{"compound": "amorphous SiO2 surface with OH at an areal density of 4.1 nm⁻²", "system": "surface Si atom (bonded to 3 O, and to O of the adsorbate; 1.8 Å below the adsorbate-free surface's top heavy atom) beside the adsorbed product of the step OH* + MeSO3H → O3SMe* + H2O, adsorption density 0.69 nm⁻²", "method": "r2SCAN on r2SCAN+rVV10 geometries", "remark": "one small patch, and a learned potential made the glass; the surface is metastable, as it has a lower form; the product may have lower forms", "Bader atomic charge q(Si) in the electronic ground state [e]": 3.23, "final-state Bader charge of Si, including the core-hole charge [e]": 3.49}